Computed values

| crystal | space group | functional | result |
|---|---|---|---|
| BaAgInTe3 | P21/m | r2SCAN+rVV10 | single-crystal elastic constant C46 -0.5 GPa |
| Ac2AgSbO6 | C2/m | DFT (r2SCAN) | m_h* (∥ b) 0.79 m_0; hole effective mass m_h* at 2° from [001] 1.2 m_0 |